1. zinc-blende InP, N-for-P substitution complexed with an O-for-P substitution (NP–OP), charge -1, C1 but nearly Cs symmetry: RPBE at r2SCAN's lattice mean O–In distance over 3 neighbors of the defect O atom in a 64-site cell with one k-point 2.234 Å, mean N–In distance over 3 neighbors of the defect N atom in a 64-site cell with one k-point 2.228 Å